[PBE+rVV10L] monoclinic ordered BiSbSe1.5Te1.5 (Pm), 2D sheet, 1-layer-thick film (remark: doubtful: it includes the strain energy of another functional's geometry): energy of formation = -0.2 eV/atom
[GGA-PBE] Na2LiS3 (Amm2) (remark: doubtful: it includes the strain energy of another functional's geometry): energy of formation = -0.8 eV/atom
[PET-OMAD-S (machine-learned potential)] monoclinic TeSe (C2): energy of formation = 0.0 eV/atom
[PET-OMAD-S (machine-learned potential)] Sn4S4TeSe3, sheet: energy of formation = -0.3 eV/atom
[GGA-PBEsol] orthorhombic Ta2HfV2C5 (Imm2) (remark: doubtful: it includes the strain energy of another functional's geometry): energy of formation = -0.6 eV/atom
[GGA-PBEsol] monoclinic Zr4CN3 (C2/m): energy of formation = -1.7 eV/atom
[LDA] trigonal Mg3SSe2 (P3m1) (remark: doubtful: it includes the strain energy of another functional's geometry): energy of formation = -1.3 eV/atom
[MACE-MPA-0 (machine-learned potential)] InAl3As4 (I4/mmm): energy of formation = -0.1 eV/atom
[GGA-PBE] monoclinic ordered Mg0.2Zn0.4Cd0.4O (Cm) (remark: doubtful: it includes the strain energy of another functional's geometry): energy of formation = -1.5 eV/atom
[GGA-PBE] triclinic Si5C7 (P1): energy of formation = 0.7 eV/atom
[r²SCAN] PbSi2Ge3 (Cm) (remark: doubtful: it includes the strain energy of another functional's geometry): energy of formation = 0.2 eV/atom
[GGA-PBEsol] monoclinic ordered K3AuSi1.5Ge2.5 (Pm): energy of formation = -0.2 eV/atom
[SevenNet-0 (machine-learned potential)] orthorhombic Ir3NiGe2Si2 (Fmm2): energy of formation = -0.4 eV/atom
[LAK] monoclinic WTeMo2O12 (Cm) (remark: doubtful: it includes the strain energy of another functional's geometry): energy of formation = -1.9 eV/atom
[r²SCAN] trigonal Os8Sc3Lu (P3m1): energy of formation = -0.4 eV/atom
[vdW-DF-cx] half-Heusler SnPdZr (remark: doubtful: it includes the strain energy of another functional's geometry): energy of formation = -0.8 eV/atom
[GGA-PBE] cubic CuNa3I4 (P-43m): energy of formation = -1.0 eV/atom
[r²SCAN] Hf3ZrMoWN6 (R3): energy of formation = -1.1 eV/atom
[vdW-DF-C09] gamma-germanium nitride (remark: doubtful: it includes the strain energy of another functional's geometry): energy of formation = -0.3 eV/atom; vs measured: Ge3N4 (phase not stated): formation enthalpy -15.1 kcal/mol (298 K)
[SevenNet-l3i5 (machine-learned potential)] hexagonal ordered Mg0.5Zn0.5Se (P6_3mc): energy of formation = -1.0 eV/atom
[GGA-PBE] monoclinic WNbS2Se2 (Cm) (remark: doubtful: it includes the strain energy of another functional's geometry): energy of formation = -0.8 eV/atom
[SevenNet-l3i5 (machine-learned potential)] ordered Al1.5Ga0.5PBr, 2D sheet: energy of formation = -0.4 eV/atom
[GGA-PBE] orthorhombic ZrP2 (zirconium diphosphide) (Pnma) (remark: doubtful: it includes the strain energy of another functional's geometry): energy of formation = -1.0 eV/atom
[GGA-PBEsol] monoclinic ordered BiSbS0.5Te2.5 (Cm): energy of formation = -0.2 eV/atom
[LDA] cubic lanthanum oxide (Ia-3) (remark: doubtful: it includes the strain energy of another functional's geometry): energy of formation = -3.6 eV/atom; vs measured: La2O3 (P-3m1): formation enthalpy -1797 kJ/mol
[r²SCAN] rhombohedral AlZnScO4 (R3m) (remark: doubtful: it includes the strain energy of another functional's geometry): energy of formation = -3.0 eV/atom
[PBE+D3(BJ)] rhombohedral BiSbSTe2 (R3m): energy of formation = -0.2 eV/atom
[r²SCAN] Li4Mn3FeAs4O16 (Pm) (remark: not the ground state): energy of formation = -1.8 eV/atom
[GGA-PBE] monoclinic ordered Ga0.4Al0.6As0.4Sb0.2P0.4 (Cm): energy of formation = -0.4 eV/atom
[RPBE] tetragonal Al2RuCo (P4/mmm) (remark: doubtful: it includes the strain energy of another functional's geometry): energy of formation = -0.6 eV/atom
[MACE-MPA-0 (machine-learned potential)] cubic CdAuMg2 (Fm-3m): energy of formation = -0.4 eV/atom
[GGA-PBEsol] L11 CuNi (R-3m) (remark: doubtful: it includes the strain energy of another functional's geometry): energy of formation = 0.0 eV/atom